dimerized Si(100)-(2×1) slab bearing one OH per dimer along one side of the row and one H per dimer along the other, reaction Si-H* + MoO2Cl2 → Si-(MoO2Cl2·H)*, slab cell with a surface area of 1.18 nm²
functional: r²SCAN+rVV10
length of the new H-Mo bond in the product: 1.69 Å
length of the new O-Si bond in the product: 1.67 Å

4H-SiC(0001):H (one Si–H bond per topmost Si), reaction Si-H* + MoO2Cl2 → Si-(MoO2Cl2·H)*, slab cell with a surface area of 0.98 nm²
functional: r²SCAN+rVV10
remark: on the hexagonally stacked one of this polytype's two terraces
length of the new H-Mo bond in the product: 1.68 Å
length of the new O-Si bond in the product: 1.66 Å